DFT results

Within LDA, a Ga atom occupying a Si lattice site in Hg2SiTe4 (No. 82) (1-in-5 replacement) is found to have a calculated largest spacing between adjacent energy levels near the Fermi level of 0.457 eV and a calculated energy gap between occupied and unoccupied states of 0.000 eV.